Simulation summary

MoSi2(110) surface step CH2NH2(a) → CHNH2(a) + H(a) (tetragonal phase, Mo/Si-terminated) by harmonic transition-state theory on r²SCAN+rVV10//rev-vdW-DF2 (remark: the same calculation in rev-vdW-DF2 missed its lab check on barriers) -> log10(k1/s⁻¹), forward step, T = 200 °C 5.2, log10(k1/s⁻¹), forward step, T = 300 °C 6.5, log10(k1/s⁻¹), forward step, T = 400 °C 7.4, log10 kb (s⁻¹ per site, unit coverages) at 300 °C 6.2
the reaction PhEt* → cyclo[C(CHCH3)CHCHCHCHCH]* + H* on Mo(110), PhEt: ethylbenzene by harmonic transition-state theory on rev-vdW-DF2 (remark: this method missed its lab check on barriers) -> log10(k1/s⁻¹), forward step, T = 200 °C 11.7, log10(k1/s⁻¹), forward step, T = 300 °C 11.8, log10(k1/s⁻¹), forward step, T = 400 °C 12.0, log10 kb (s⁻¹ per site, unit coverages) at 300 °C 5.4, log10 of the reactive sticking coefficient at 300 °C 0.0
cleavage of bromine from surface-bound TiBr3, with TiBr2 and Br both staying adsorbed, on C54-TiSi2(111) terminated by silicon by harmonic transition-state theory on r²SCAN+rVV10//rev-vdW-DF2 (remark: the same calculation in rev-vdW-DF2 missed its lab check on barriers) -> log10(k1/s⁻¹), forward step, T = 200 °C 11.0, log10(k1/s⁻¹), forward step, T = 300 °C 11.2, log10(k1/s⁻¹), forward step, T = 400 °C 11.4, log10 kb (s⁻¹ per site, unit coverages) at 300 °C 10.5
decomposition of surface-bound SiH3F to surface-bound SiH2F and hydrogen adatom on Ir(211) by harmonic transition-state theory on rev-vdW-DF2 (remark: this method missed its lab check on barriers; it probably has a faster way to split; no saddle was found on the path) -> log10(k1/s⁻¹), forward step, T = 200 °C 12.8, log10(k1/s⁻¹), forward step, T = 300 °C 12.9, log10(k1/s⁻¹), forward step, T = 400 °C 13.0, log10 of the reactive sticking coefficient at 300 °C -0.1
NH3(ad) → NH2(ad) + H(ad) on Cp/Rh(111) (Cp precoverage 1.9 × 10¹⁴ cm⁻²), lateral cell area: 1.57 nm² by harmonic transition-state theory on optB88-vdW//rev-vdW-DF2 (remark: the same calculation in rev-vdW-DF2 missed its lab check on clean surfaces' barriers) -> log10(k1/s⁻¹), forward step, T = 200 °C 1.4, log10(k1/s⁻¹), forward step, T = 300 °C 3.4, log10(k1/s⁻¹), forward step, T = 400 °C 4.8, log10 kb (s⁻¹ per site, unit coverages) at 300 °C 4.4, log10 of the probability of reaction per impinging gas molecule at 300 °C, provided the layer does not block it -4.8
Mo(NH)(CO)2* → Mo(CO)2* + NH* on the Mo/N-terminated β-Mo2N(001) surface by harmonic transition-state theory on RPBE//rev-vdW-DF2 -> log10(k1/s⁻¹), forward step, T = 200 °C 5.5, log10(k1/s⁻¹), forward step, T = 300 °C 6.9, log10(k1/s⁻¹), forward step, T = 400 °C 7.8
Ta(C2H4)(CH3)3Cl(ads) → Ta(CH3)3Cl(ads) + C2H4(ads) on Al3Ta(110) with Al termination by harmonic transition-state theory on RPBE//rev-vdW-DF2 (remark: a lower path, on which other bonds change too, may exist) -> log10(k1/s⁻¹), forward step, T = 200 °C 1.3, log10(k1/s⁻¹), forward step, T = 300 °C 3.7, log10(k1/s⁻¹), forward step, T = 400 °C 5.4, log10 kb (s⁻¹ per site, unit coverages) at 300 °C -4.0
reaction W(C6H6)2* + O* → W(cyclo[CCHCHCHCHCH])(C6H6)* + OH* on W(110) by harmonic transition-state theory on optB88-vdW//rev-vdW-DF2 (remark: the same calculation in rev-vdW-DF2 missed its lab check on barriers) -> log₁₀(k1/s⁻¹), forward step, per site with θ = 1 for each adsorbed reactant, T = 200 °C -0.8, log₁₀(k1/s⁻¹), forward step, per site with θ = 1 for each adsorbed reactant, T = 300 °C 1.5, log₁₀(k1/s⁻¹), forward step, per site with θ = 1 for each adsorbed reactant, T = 400 °C 3.1, log10 kb (s⁻¹ per site, unit coverages) at 300 °C -25.8
reaction Ru(dmpd)* + H* → Ru* + Hdmpd* on Ru(0001), Hdmpd: 2,4-dimethyl-1,3-pentadiene, dmpd: 2,4-dimethylpentadienyl by harmonic transition-state theory on RPBE//rev-vdW-DF2 (remark: the saddle is only one stage's, and another may be higher; DFT didn't follow the whole path) -> log₁₀(k1/s⁻¹), forward step, per site with θ = 1 for each adsorbed reactant, T = 200 °C -5.6, log₁₀(k1/s⁻¹), forward step, per site with θ = 1 for each adsorbed reactant, T = 300 °C -2.4, log₁₀(k1/s⁻¹), forward step, per site with θ = 1 for each adsorbed reactant, T = 400 °C -0.2, log10 kb (s⁻¹ per site, unit coverages) at 300 °C 2.1
WO2Cl2* → WO2Cl* + Cl* on the Si-terminated tetragonal WSi2(112) surface by harmonic transition-state theory on RPBE//rev-vdW-DF2 (remark: it probably has a faster way to split) -> log10(k1/s⁻¹), forward step, T = 200 °C 7.9, log10(k1/s⁻¹), forward step, T = 300 °C 8.8, log10(k1/s⁻¹), forward step, T = 400 °C 9.4, log10 kb (s⁻¹ per site, unit coverages) at 300 °C -1.0, log10 of the reactive sticking coefficient at 300 °C 0.0
reaction chd* → cyclo[CH2CHCHCHCHCH]* + H* on Al-terminated RuAl(100), chd: 1,3-cyclohexadiene by harmonic transition-state theory on r²SCAN+rVV10//rev-vdW-DF2 (remark: the same calculation in rev-vdW-DF2 missed its lab check on barriers; the program warned about an electronic state) -> log10(k1/s⁻¹), forward step, T = 200 °C 1.9, log10(k1/s⁻¹), forward step, T = 300 °C 3.9, log10(k1/s⁻¹), forward step, T = 400 °C 5.4, log10 kb (s⁻¹ per site, unit coverages) at 300 °C 6.0, log10 of the reactive sticking coefficient at 300 °C -0.2
the reaction Cu(C2H5)* → Cu(C2H4)* + H* on Cu(111) by harmonic transition-state theory on r²SCAN+rVV10//rev-vdW-DF2 (remark: the same calculation in rev-vdW-DF2 missed its lab check on barriers; the barrier may be too low, as DFT didn't follow the whole path) -> log10(k1/s⁻¹), forward step, T = 200 °C 5.8, log10(k1/s⁻¹), forward step, T = 300 °C 7.0, log10(k1/s⁻¹), forward step, T = 400 °C 7.9, log10 kb (s⁻¹ per site, unit coverages) at 300 °C 3.6
reaction AlH(hfac)* → Al(hfac)* + H* on Al-terminated θ-CuAl2(001), hfac: hexafluoroacetylacetonate by harmonic transition-state theory on rev-vdW-DF2 (remark: this method missed its lab check on barriers; the saddle has no imaginary mode on a rigid slab) -> log10(k1/s⁻¹), forward step, T = 200 °C 2.4, log10(k1/s⁻¹), forward step, T = 300 °C 4.3, log10(k1/s⁻¹), forward step, T = 400 °C 5.6, log10 kb (s⁻¹ per site, unit coverages) at 300 °C 10.0
the reaction cyclo[C(CHCH3)CHCHCHCH]* → cyclo[C(CHCH3)CCHCHCH]* + H* on Ni/Si-terminated NiSi(111) by harmonic transition-state theory on optB88-vdW//rev-vdW-DF2 (remark: the same calculation in rev-vdW-DF2 missed its lab check on barriers; the surface itself rearranges) -> log10(k1/s⁻¹), forward step, T = 200 °C -5.8, log10(k1/s⁻¹), forward step, T = 300 °C -2.7, log10(k1/s⁻¹), forward step, T = 400 °C -0.5, log10 kb (s⁻¹ per site, unit coverages) at 300 °C -5.5, log10 of the reactive sticking coefficient at 300 °C -1.5
reaction Co(CH3CH(CH2)CH3)Cl* → CoCl* + CH3CH(CH2)CH3* on Al/Co-terminated CoAl(110) by harmonic transition-state theory on RPBE//rev-vdW-DF2 (remark: the program warned about an electronic state) -> log10(k1/s⁻¹), forward step, T = 200 °C 13.0, log10(k1/s⁻¹), forward step, T = 300 °C 13.1, log10(k1/s⁻¹), forward step, T = 400 °C 13.1, log10 kb (s⁻¹ per site, unit coverages) at 300 °C 5.1
the reaction AlCl2I* → AlClI* + Cl* on Al/Sc-terminated Al3Sc(111) by harmonic transition-state theory on rev-vdW-DF2 (remark: this method missed its lab check on barriers) -> log10(k1/s⁻¹), forward step, T = 200 °C 9.6, log10(k1/s⁻¹), forward step, T = 300 °C 10.2, log10(k1/s⁻¹), forward step, T = 400 °C 10.6, log10 kb (s⁻¹ per site, unit coverages) at 300 °C 10.1, log10 of the reactive sticking coefficient at 300 °C 0.0
the reaction CH3CH2CH2* → CH3CH2CH* + H* on N-terminated ε-TaN(10-11) by harmonic transition-state theory on optB88-vdW//rev-vdW-DF2 (remark: the same calculation in rev-vdW-DF2 missed its lab check on barriers) -> log10(k1/s⁻¹), forward step, T = 200 °C 5.7, log10(k1/s⁻¹), forward step, T = 300 °C 7.0, log10(k1/s⁻¹), forward step, T = 400 °C 7.9, log10 kb (s⁻¹ per site, unit coverages) at 300 °C 1.0
the reaction CH3CH2CH2CH* → CH3CH2CH2C* + H* on Co(0001) by harmonic transition-state theory on r²SCAN+rVV10//rev-vdW-DF2 (remark: the same calculation in rev-vdW-DF2 missed its lab check on barriers) -> log10(k1/s⁻¹), forward step, T = 200 °C 11.5, log10(k1/s⁻¹), forward step, T = 300 °C 11.8, log10(k1/s⁻¹), forward step, T = 400 °C 12.1, log10 kb (s⁻¹ per site, unit coverages) at 300 °C 7.2
reaction RhCp(CO)2* + H* → Rh(CO)2* + CpH* on Si-terminated MnP-type RhSi(011) (axes b < a < c) by harmonic transition-state theory on rev-vdW-DF2 (remark: this method missed its lab check on barriers; the path may rise further; a lower path, on which other bonds change too, may exist; only an estimate, as no saddle converged) -> log₁₀(k1/s⁻¹), forward step, per site with θ = 1 for each adsorbed reactant, T = 200 °C 2.3, log₁₀(k1/s⁻¹), forward step, per site with θ = 1 for each adsorbed reactant, T = 300 °C 4.1, log₁₀(k1/s⁻¹), forward step, per site with θ = 1 for each adsorbed reactant, T = 400 °C 5.3, log10 kb (s⁻¹ per site, unit coverages) at 300 °C -7.4
reaction Ru(cyclo[CCHCHCHCHCH])(chd)* → Ru(chd)* + cyclo[CCHCHCHCHCH]* on Ru/Si-terminated CsCl-type RuSi(110), chd: 1,3-cyclohexadiene by harmonic transition-state theory on rev-vdW-DF2 (remark: this method missed its lab check on barriers) -> log10(k1/s⁻¹), forward step, T = 200 °C 3.9, log10(k1/s⁻¹), forward step, T = 300 °C 5.6, log10(k1/s⁻¹), forward step, T = 400 °C 6.7, log10 kb (s⁻¹ per site, unit coverages) at 300 °C 6.9
reaction cyclo[CH2CH2CH2CHCH]* → cyclo[CH2CH2CHCHCH]* + H* on Al-terminated γ-TiAl(110) by harmonic transition-state theory on r²SCAN+rVV10//rev-vdW-DF2 (remark: the same calculation in rev-vdW-DF2 missed its lab check on barriers; the slab's lower magnetic state isn't used) -> log10(k1/s⁻¹), forward step, T = 200 °C 0.7, log10(k1/s⁻¹), forward step, T = 300 °C 2.7, log10(k1/s⁻¹), forward step, T = 400 °C 4.1, log10 kb (s⁻¹ per site, unit coverages) at 300 °C 2.2, log10 of the reactive sticking coefficient at 300 °C -8.9
the reaction AlFI2* → AlFI* + I* on Al-terminated Al3Ti(110) by harmonic transition-state theory on rev-vdW-DF2 (remark: this method missed its lab check on barriers) -> log10(k1/s⁻¹), forward step, T = 200 °C 10.5, log10(k1/s⁻¹), forward step, T = 300 °C 10.8, log10(k1/s⁻¹), forward step, T = 400 °C 11.1, log10 kb (s⁻¹ per site, unit coverages) at 300 °C 12.1, log10 of the reactive sticking coefficient at 300 °C 0.0
cleavage of SiH3CH3* into CH3* and SiH3* on δ-Ni2Si(100) terminated by Ni (axis convention b < a < c) by harmonic transition-state theory on optB88-vdW//rev-vdW-DF2 (remark: the same calculation in rev-vdW-DF2 missed its lab check on barriers; it probably has a faster way to split; an earlier saddle may be higher) -> log10(k1/s⁻¹), forward step, T = 200 °C 2.5, log10(k1/s⁻¹), forward step, T = 300 °C 4.3, log10(k1/s⁻¹), forward step, T = 400 °C 5.5, log10 kb (s⁻¹ per site, unit coverages) at 300 °C 5.9, log10 of the reactive sticking coefficient at 300 °C 0.0